{"compound": "tetragonal NbVC", "space_group": "P4/nmm", "method": "r²SCAN", "formation energy [eV/atom]": -0.6}
{"compound": "cubic Cs2CuScI6", "space_group": "Fm-3m", "method": "GGA-PBE", "formation energy [eV/atom]": -1.2}
{"compound": "trigonal AgNi", "space_group": "P3m1", "method": "MACE-MPA-0 (machine-learned potential)", "formation energy [eV/atom]": 0.2}
{"compound": "rhombohedral ordered Cd0.5Hg0.5Se", "space_group": "R3m", "method": "PET-OMat-S (machine-learned potential)", "formation energy [eV/atom]": -0.4}
{"compound": "trigonal BaFe2Ge2O8", "space_group": "P-3c1", "method": "PBE+U", "formation energy [eV/atom]": -2.2}
{"compound": "Ca2PbH6", "space_group": "P-3m1", "method": "LAK", "remark": "doubtful: it includes the strain energy of another functional's geometry", "formation energy [eV/atom]": -0.3}
{"compound": "tetragonal SbGa2AlN4", "space_group": "P-42m", "method": "GGA-PBEsol", "formation energy [eV/atom]": -0.3}
{"compound": "rhombohedral ordered GaTe0.5S0.5", "space_group": "R-3m", "method": "r²SCAN", "formation energy [eV/atom]": -0.3}
{"compound": "tetragonal ordered Sc0.5Al0.5N", "space_group": "I4_1/amd", "method": "r²SCAN+rVV10", "remark": "doubtful: it includes the strain energy of another functional's geometry", "formation energy [eV/atom]": -1.8}
{"compound": "hexagonal tantalum nitride", "space_group": "P6_3/mmc", "method": "GGA-PBEsol", "formation energy [eV/atom]": -1.2, "experiment": "TaN (phase not stated): formation enthalpy = -243.3 kJ/mol, or -1.261 eV/atom (298 K)"}
{"compound": "trigonal Ga2AlAs3", "space_group": "P3m1", "method": "GGA-PBEsol", "formation energy [eV/atom]": -0.4}
{"compound": "rhombohedral RuCo", "space_group": "R-3m", "method": "GGA-PBE", "remark": "not the ground state", "formation energy [eV/atom]": 0.2}
{"compound": "trigonal Pd4Au3Ag2In3", "space_group": "P-3m1", "method": "GGA-PBEsol", "formation energy [eV/atom]": -0.3}
{"compound": "cubic Pb3WS6", "space_group": "Fm-3m", "method": "rSCAN", "remark": "doubtful: it includes the strain energy of another functional's geometry", "formation energy [eV/atom]": -0.2}
{"compound": "rhombohedral Cd2SnGeO6", "space_group": "R3", "method": "LDA", "formation energy [eV/atom]": -1.8}
{"compound": "ScAlO3", "space_group": "R32", "system": "R32 order with 88% unlike pairs", "method": "GGA-PBE", "remark": "doubtful: it includes the strain energy of another functional's geometry", "formation energy [eV/atom]": -3.2}
{"compound": "Na4PtPdF12", "space_group": "R-3m", "method": "PET-MAD-S 1.6 (machine-learned potential)", "formation energy [eV/atom]": -2.2}
{"compound": "trigonal Bi3As3Te4Se2", "space_group": "P3m1", "method": "optB88-vdW", "remark": "doubtful: it includes the strain energy of another functional's geometry", "formation energy [eV/atom]": -0.1}
{"compound": "monoclinic Si4C3Ge", "space_group": "Cm", "method": "GGA-PBEsol", "remark": "doubtful: it includes the strain energy of another functional's geometry", "formation energy [eV/atom]": 0.5}
{"compound": "monoclinic HfCo3Si4", "space_group": "Pm", "method": "GGA-PBEsol", "remark": "doubtful: it includes the strain energy of another functional's geometry", "formation energy [eV/atom]": -0.6}
{"compound": "Pb3SnS2Te2", "space_group": "P4/mmm", "method": "GGA-PBEsol", "formation energy [eV/atom]": -0.3}
{"compound": "trigonal MoVS4", "space_group": "P-3m1", "method": "GGA-PBE", "remark": "doubtful: it includes the strain energy of another functional's geometry", "formation energy [eV/atom]": -1.0}
{"compound": "orthorhombic WHfSi2", "space_group": "Pmc2_1", "method": "LAK", "remark": "doubtful: it includes the strain energy of another functional's geometry", "formation energy [eV/atom]": -0.2}
{"compound": "monoclinic zirconium tetraiodide", "space_group": "P2/c", "method": "optB88-vdW", "formation energy [eV/atom]": -1.4, "experiment": "ZrI4 (phase not stated): formation enthalpy = -115.1 kcal/mol (single crystal, 298.15 K)"}